Computed values

Zn2Au2O3 in P21/c
functional: r²SCAN
density: 10.16 g cm⁻³
formation energy with respect to competing phases: 46 meV/atom
crystal binding energy relative to isolated atoms: 3.55 eV/atom
total density of states (TDOS) at E_F: 0.08 per eV per atom

hexagonal AlIn2AsP2 in P63mc
functional: r²SCAN+rVV10
density: 4.46 g cm⁻³
formation energy with respect to competing phases: 37 meV/atom
crystal binding energy relative to isolated atoms: 3.64 eV/atom

orthorhombic MnBeF6 in Imm2
functional: r²SCAN+U
density: 2.90 g cm⁻³
formation energy with respect to competing phases: 15 meV/atom

triclinic ZrPrCl7 in P-1
functional: r²SCAN+rVV10
density: 3.20 g cm⁻³
formation energy with respect to competing phases: 30 meV/atom

rhombohedral Al4LaSi3 in R-3m
functional: r²SCAN
density: 3.36 g cm⁻³
crystal binding energy relative to isolated atoms: 4.24 eV/atom
total density of states (TDOS) at E_F: 0.41 per eV per atom

Mg3MnV2O6 in P2/m
functional: r²SCAN+U
density: 4.58 g cm⁻³

CoSnGe in Cmce
functional: r²SCAN
density: 8.38 g cm⁻³
formation energy with respect to competing phases: 186 meV/atom
crystal binding energy relative to isolated atoms: 3.84 eV/atom
total density of states (TDOS) at E_F: 0.40 per eV per atom

monoclinic VFeLa2O6 in C2/m
functional: r²SCAN+U
density: 6.53 g cm⁻³
formation energy with respect to competing phases: 26 meV/atom